crystal	symmetry	system	method	result
Mn-Ga compound MnGa	Cmcm	+3.6% shear strain between [100] and [010]	HSE06	theoretical band gap 0.00 eV
Sr3PbTe4	P4/mmm	-	PBEsol	elastic Debye temperature 195.9 K